At the PBEsol level, BaCoCu2 (No. 166) shows an average volume per atom of 19.9 A^3/atom.
At the LDA level, Na2Bi2O2SSe (No. 99) shows an average volume per atom of 18.2 A^3/atom.